crystal, space group, functional, net moment [μB/atom]
B7AsO12, P213, r²SCAN, 0.00
Ba₃Lu(AsO₄)₃, No. 161, HSE, 0.00
Sc₄Ag₃Ga, No. 123, r²SCAN, 0.00
Zr2Be2Sb, R-3m, r²SCAN, 0.00